Calculated properties

amorphous Al2O3 surface with an F coverage of 7.2 nm⁻², reaction Al(OCH3)* + 2 F* → Al vacancy + AlF2(OCH3)(g) at a top Al atom (originally bonded to 2 O and 2 F), 1.11 nm² cell by r2SCAN+rVV10 (remark: not checked against measurements; one patch of a glass that a learned potential made; the surface is metastable, as it has a lower form) => E_des(etch product) 3.72 eV
amorphous HfO2 with 6.7 F per nm², reaction Hf(OCH3)3* + F* → Hf vacancy + HfF(OCH3)3(g) at a top Hf atom (originally bonded to 5 F and 1 O), 1.19 nm² cell by ωB97M-V//r2SCAN+rVV10 (remark: not checked against measurements; one patch of a glass that a learned potential made; the surface is metastable, as it has a lower form) => E_des(etch product) 5.37 eV
bare bixbyite In2O3(111) surface, reaction InCl3(py)* + 3 H* (on O) → In vacancy holding 3 H + InCl3(py)(g) (py = pyridine) at a top In atom (originally bonded to 5 O), 1.78 nm² cell by rev-vdW-DF2//r2SCAN+rVV10 (remark: not checked against measurements; a state may be metastable; the last uptake includes an O atom's return to its site) => E_des(etch product) 2.21 eV
LaCl3(10-10) slab, reaction La(acac)3* → La vacancy + La(acac)3(g) at a top La atom (originally bonded to 8 Cl), 1.96 nm² cell by RPBE//r2SCAN+rVV10 (remark: not checked against measurements) => E_des(etch product) -0.01 eV
amorphous HfOF2, reaction HfBr2* + 2 F* → Hf vacancy + HfF2Br2(g) at a top Hf atom (originally bonded to 6 F), 1.39 nm² cell by r2SCAN+rVV10 (remark: not checked against measurements; one site of one small amorphous model) => E_des(etch product) 2.95 eV
SnF4(001), reaction Sn(acac)4* → Sn vacancy + Sn(acac)4(g) at a top Sn atom (originally bonded to 6 F), 1.65 nm² cell by HSE06-D3(BJ)//r2SCAN+rVV10 (remark: not checked against measurements; a state is an ion pair, not a neutral adsorbed molecule; a state may be metastable; crowded by its periodic images) => E_des(etch product) 4.20 eV
fluorinated anatase TiO2(101), with 10.3 F per nm², reaction TiCl3* + F* → Ti vacancy + TiFCl3(g) at a top Ti atom (originally bonded to 4 O and 2 F), 1.16 nm² cell by rev-vdW-DF2//r2SCAN+rVV10 (remark: not checked against measurements; a state may be metastable) => E_des(etch product) 1.69 eV
bare wurtzite ZnO(10-10), reaction Zn(acac)2* + 2 H* (on O) → Zn vacancy holding 2 H + Zn(acac)2(g) at a top Zn atom (originally bonded to 3 O), 1.34 nm² cell by ωB97M-V//r2SCAN+rVV10 (remark: not checked against measurements; a state may be metastable; crowded by its periodic images) => E_des(etch product) 3.30 eV
NiCl2(10-14) slab, reaction Ni(NMe2)* + Cl* → Ni vacancy + NiCl(NMe2)(g) at a top Ni atom (originally bonded to 5 Cl), 1.44 nm² cell by HSE06-D3(BJ)//r2SCAN+rVV10 (remark: not checked against measurements) => E_des(etch product) 3.34 eV
HfF4(100) slab, reaction HfH* + 3 F* → Hf vacancy + HfHF3(g) at a top Hf atom (originally bonded to 6 F), 1.52 nm² cell by ωB97M-V//r2SCAN+rVV10 (remark: not checked against measurements) => E_des(etch product) 3.41 eV
MgF2(110) slab, reaction MgI* + F* → Mg vacancy + MgFI(g) at a top Mg atom (originally bonded to 5 F), 1.58 nm² cell by rev-vdW-DF2//r2SCAN+rVV10 (remark: not checked against measurements) => E_des(etch product) 4.59 eV
LaF3(0001) slab, reaction La(HCOO)3* → La vacancy + La(HCOO)3(g) at a top La atom (originally bonded to 9 F), 1.33 nm² cell by rev-vdW-DF2//r2SCAN+rVV10 (remark: not checked against measurements) => E_des(etch product) 5.33 eV
β-ZrF4(100) with one added ZrF4 unit, reaction Zr(py)* + 4 F* → ZrF4(py)(g) (py = pyridine) at the added Zr atom (originally bonded to 6 F), 1.54 nm² cell by r2SCAN+rVV10 (remark: not checked against measurements) => E_des(etch product) 2.60 eV
α-AlF3(11-20) slab, reaction Al(Me2amd)* + 2 F* → Al vacancy + AlF2(Me2amd)(g) (Me2amd = N,N'-dimethylacetamidinate) at a top Al atom (originally bonded to 5 F), 1.39 nm² cell by r2SCAN+rVV10 (remark: not checked against measurements) => E_des(etch product) 4.78 eV
MgO (100) surface, no adsorbates, reaction Mg(HCOO)2* + 2 H* (on O) → Mg vacancy holding 2 H + Mg(HCOO)2(g) at a top Mg atom (originally bonded to 5 O), 1.41 nm² cell by RPBE//r2SCAN+rVV10 (remark: not checked against measurements; a state may be metastable) => E_des(etch product) 1.46 eV
GaF3(01-12) plus one GaF3 unit, reaction Ga(hfac)3* → Ga(hfac)3(g) at the added Ga atom (originally bonded to 6 F), 2.01 nm² cell by HSE06-D3(BJ)//r2SCAN+rVV10 (remark: not checked against measurements; a state may be metastable) => E_des(etch product) 1.65 eV
HfF4(100), reaction HfI2* + 2 F* → Hf vacancy + HfF2I2(g) at a top Hf atom (originally bonded to 6 F), 1.52 nm² cell by RPBE//r2SCAN+rVV10 (remark: not checked against measurements; a state may be metastable) => E_des(etch product) -0.14 eV
F-covered monoclinic ZrO2(-111), 18.0 F atoms/nm², reaction Zr(OCH3)3* + F* → Zr vacancy + ZrF(OCH3)3(g) at a top Zr atom (originally bonded to already come out onto the surface, 6.4 Å from its site, and has 6 F), in a rebuilt form of the surface, 1.33 nm² cell by rev-vdW-DF2//r2SCAN+rVV10 (remark: not checked against measurements; includes a rearrangement of the surface; the surface has many rebuilt forms, and lower ones may exist; the surface is metastable, as it has a lower form) => E_des(etch product) 2.62 eV
clean (010) facet of β-Ga2O3, reaction Ga(HCOO)3* + 3 H* (on O) → Ga vacancy holding 3 H + Ga(HCOO)3(g) at a top Ga atom (originally bonded to 3 O), 1.37 nm² cell by rev-vdW-DF2//r2SCAN+rVV10 (remark: not checked against measurements; a state may be metastable; the surface is metastable, as it has a lower form) => E_des(etch product) 4.15 eV
ZnF2(110) slab, reaction Zn(OCH3)2* → Zn vacancy + Zn(OCH3)2(g) at a top Zn atom (originally bonded to 5 F), 1.65 nm² cell by ωB97M-V//r2SCAN+rVV10 (remark: not checked against measurements) => E_des(etch product) 4.55 eV
InF3(01-12) slab, reaction In(acac)* + 2 F* → In vacancy + InF2(acac)(g) at a top In atom (originally bonded to 6 F), 1.17 nm² cell by r2SCAN+rVV10 (remark: not checked against measurements) => E_des(etch product) 4.54 eV
amorphous-phase AlOF, reaction AlI* + 2 F* → Al vacancy + AlF2I(g) at a top Al atom (originally bonded to 4 F and 2 O), in a rebuilt form of the surface, 1.39 nm² cell by rev-vdW-DF2//r2SCAN+rVV10 (remark: not checked against measurements; one site of one small amorphous model) => E_des(etch product) 4.65 eV
YF3(010), reaction Y(NMe2)* + 2 F* → Y vacancy + YF2(NMe2)(g) at a top Y atom (originally bonded to 8 F), 1.66 nm² cell by rev-vdW-DF2//r2SCAN+rVV10 (remark: not checked against measurements) => E_des(etch product) 5.51 eV
δ-ZnCl2(100), reaction Zn(py)* + 2 Cl* → Zn vacancy + ZnCl2(py)(g) (py = pyridine) at a top Zn atom (originally bonded to 4 Cl), 1.82 nm² cell by ωB97M-V//r2SCAN+rVV10 (remark: not checked against measurements) => E_des(etch product) 2.27 eV
Cu(111) surface with an adatom, reaction CuCl(PEt3)* → CuCl(PEt3)(g) at the added Cu atom (originally bonded to 3 Cu), 1.37 nm² cell by rev-vdW-DF2//r2SCAN+rVV10 (remark: not checked against measurements) => E_des(etch product) 1.80 eV
MgCl2(10-14) slab, reaction Mg(CH3CN)2* + 2 Cl* → Mg vacancy + MgCl2(CH3CN)2(g) at a top Mg atom (originally bonded to 5 Cl), 1.56 nm² cell by r2SCAN+rVV10 (remark: not checked against measurements; a state may be metastable) => E_des(etch product) 2.96 eV
Mo(110) surface with an adatom, reaction Mo(acac)* → Mo(acac)(g) at the added Mo atom (originally bonded to 4 Mo), 1.75 nm² cell by RPBE//r2SCAN+rVV10 (remark: not checked against measurements; a state may be metastable; another spin state is close in energy) => E_des(etch product) 4.16 eV